Calculations on FeIr2Pt intermetallic (I-4m2) with DFT (r2SCAN) yield a cell length a of 3.838 angstrom and a lattice parameter c of 7.641 angstrom.
Calculations on the (100) surface plane of In4AlP4Sb (I-4m2) (film 8.4 angstroms in thickness) with hybrid DFT (HSE06) yield a theoretical band-gap energy of 1.17 eV.